Calculated properties

formula, space group, system, method, remark, result
α-quartz SiO2(10-10) with a vicinal silanol density of 7.6 nm⁻², -, "etch step (*O)2SiF2 + HF(g) + HF(g) → (*O)SiF3 + *OH + HF(g) (HF breaking the Si-O back bond, with a second HF as the proton's relay; once the site has reacted with 1 HF), supercell cross-section 1.31 nm²", r2SCAN+rVV10, -, "change in the cell's outward dipole (after the step, with any gaseous product gone, from the surface before the step) 0.05 e Å"
CH3CH2OH* → CH3CH2O* + H* on Ir(111) precovered with 7.8 Cl/nm², -, cell cross-section 1.03 nm^2, harmonic transition-state theory on RPBE//rev-vdW-DF2, "the layer rearranges into a higher form than its reference, and a lower one may exist; the search may have missed a lower arrangement of the layer", "log10 of the backward rate constant in s⁻¹ (300 °C, per site at unit coverages) 9.5; log10 of the reaction probability per collision from the gas (300 °C, if the layer doesn't block it) -20.4"
Pd2Si, P-62m, "Li on Pd's site, the lowest of the inequivalent sites, rich limits set by the pure elements or spontaneous vacancies, ignoring other compounds", r2SCAN meta-GGA, not checked against measurements, "solution energy (Pd-rich, Li from bulk Li) -0.05 eV; solution energy (Si-rich, Li from bulk Li) -1.08 eV"
"tetragonal (P42/nmc) Hf0.5Zr0.5O2:Sc,F with Sc at a cation-site fraction of 3.12% and F at an anion-site fraction of 1.56%", -, "fully relaxed Zr16Hf15ScO63F supercell, one special quasi-random structure", HSE06 hybrid DFT, not checked against measurements, calculated band gap (counting any defect levels) 5.96 eV
clean (110) surface of molybdenum, -, "band of the symmetric Mo-O stretch of OH bonded to three Mo (one mode per cell) at the reacting site before the step OH* → O* + H* (earlier: OH is adsorbed alone), supercell cross-section 1.1 nm²", DFT (PBEsol), such values missed their lab check in r2SCAN+rVV10, harmonic wavenumber 456 cm-1
HfO2/SiO2 on Si(001), -, "Si atom (bonded to 1 H at 1.60 Å, 2 O at 1.67 to 1.75 Å and 2 Si at 2.32 to 2.38 Å; bonded to the added H; 0.5 Å into the Si from the Si/SiO2 interface at the channel's upper face) at interstitial H (charge -1; 0.9 Å into the Si from the Si/SiO2 interface at the channel's upper face) in a stack", HSE06 hybrid DFT, one small model of the interface, intrinsic-atomic-orbital (IAO) charge of Si (ground state) 0.91 e
Au on Si's site near the interface of pseudomorphic Si0.75Ge0.25 on Si(001), -, "2.0 Å into the Si from interface 1, at a site bonded to 4 Si, Fermi level at the VBM of Si0.75Ge0.25, against fcc Au and Si", HISS, one site in one model; a hybrid's energy for a metal is a doubtful reference; not checked against measurements, formation energy (charge +2) 2.51 eV; formation energy (charge +1) 2.18 eV; formation energy (charge 0) 2.27 eV; formation energy (charge -1) 2.77 eV; formation energy (charge -2) 3.85 eV
solid In2(C7H16NO2)2(Me)4 (C7H16NO2 has SMILES COCCNCC(C)(C)[O-]), -, "molecular solid in P-1, primitive cell of 2 formula units, assumed to pack like the corresponding aluminum compound", rev-vdW-DF2, -, mean In-O bond length 2.236 Å; mean In-C bond length 2.181 Å; mean In-N bond length 2.522 Å; shortest intermolecular H-H contact 2.19 Å; shortest intermolecular C-H contact 2.88 Å; shortest intermolecular O-H contact 2.63 Å
"layered hexagonal AlN alloyed with Li and Ta (4.17% and 4.17% of the cation sublattice, respectively), flat layers imposed", -, "fully relaxed Al44Li2Ta2N48 supercell, one special quasi-random structure", r2SCAN+rVV10, not checked against measurements, lattice constant a 3.307 Å; lattice constant c 4.166 Å
P replacing Si at a Si dangling bond with two C and one N back bonds near the 4H-SiC(11-20)/nitrided SiO2 interface, -, "0.7 Å deep in the 4H-SiC, measured from interface 1", HSE06 hybrid DFT, one site in one model; shallow levels aren't counted, stable charge with the Fermi level at the VBM of 4H-SiC 1 e; stable charge with the Fermi level at the CBM of 4H-SiC 0.00 e
baddeleyite-type hafnia, -, "silver substituting for hafnium (Ag_Hf), charge 0, spin 1/2, about C1 symmetry, nucleus: Hf with 7 O at 2.04 to 2.26 Å, 2.1 Å from the atom with the most spin", HSE06 hybrid DFT, -, net spin on the atom (in its Voronoi cell) -0.007 electrons; net s spin on the atom (in its PAW sphere) -0.001 electrons; net p spin on the atom (in its PAW sphere) -0.001 electrons; net d spin on the atom (in its PAW sphere) -0.009 electrons
SrTiO3 (amorphous), -, "reaction Sr-O + H2 → Sr-H + H-O of one molecule with one Sr-O bond, lowest among the bonds of this kind examined", rev-vdW-DF2 on r2SCAN+rVV10 geometries, "barely checked against measurements; a learned potential made the glass; probably about 0.2 eV too low, to judge by coupled cluster on molecules; the search is unsure in glasses with a metal; reducing the cations instead may be far more favourable; the attacked bond doesn't fully break", transition-state energy (relative to the free gas and the empty glass) 0.38 eV
amorphous InGaZnO_x (In/Ga/Zn molar ratio 4/1/1), -, "Ga atom (bonded to 4 O; 2.79 Å from the defect) at an O vacancy holding two H (charge +2; as one H on metal and a hydroxyl; the missing O was bonded to 3 In and 1 Zn; nearest metals In at 2.1 Å, In at 2.3 Å, Zn at 2.3 Å, In at 2.6 Å and Ga at 3.3 Å)", r2SCAN meta-GGA, "not checked against measurements; a learned potential made the glass; without the cell's charged background, about 0.2 eV higher per unit of positive charge; with the core hole its sign may differ", initial-state Ga 1s binding-energy shift (relative to its element's mean in the defect-free film) 0.06 eV; initial-state Ga 1s binding-energy shift (relative to the same atom without the defect) 0.15 eV
amorphous InGaZnO_x (In/Ga/Zn molar ratio 1/3/2), -, "Zn atom (with a share of the trapped electrons; neighbours O at 1.94 and 1.98 Å; nearest metal Zn at 2.43 Å; 3.74 Å from the defect) at an O vacancy holding one H (charge -1; as H on metal; the missing O was bonded to 2 Ga and 2 Zn; nearest metals Ga at 1.8 Å, Zn at 2.2 Å, Ga at 2.4 Å, Zn at 3.3 Å and Ga at 3.6 Å)", r2SCAN meta-GGA, "not checked against measurements; a learned potential made the glass; metals trap two of the electrons, and in HSE06 such forms are almost never as stable as charge +1; without the cell's charged background, about 0.2 eV higher per unit of positive charge; with the core hole its sign may differ", initial-state Zn 1s binding-energy shift (relative to its element's mean in the defect-free film) 1.21 eV; initial-state Zn 1s binding-energy shift (relative to the same atom without the defect) 0.90 eV
gaseous AlF2I, -, name: difluoroiodoaluminium, binary-encounter-Bethe (BEB) theory on G0W0 levels//ωB97X-D3(BJ), not checked against measurements, total electron-impact ionization cross section at 100 eV 9.11 Å²; total electron-impact ionization cross section at 200 eV 7.33 Å²; total electron-impact ionization cross section at 500 eV 4.40 Å²; total electron-impact ionization cross section at 1000 eV 2.70 Å²
single O2 molecule in an interstitial position in amorphous 1:1 In-Ga oxide, -, mean over near-void sites, HSE06 (relaxed in HSE06), a learned potential made the glass; not checked against measurements; only 4 of 8 sites gave a value; it may sooner change its charge at most sites; a lower hop is often missed; one hop doesn't show how mobile it is; the sites that gave a value needn't be typical, "lowest single-hop barrier (charge 0, O2 moves to another place) 2.55 eV"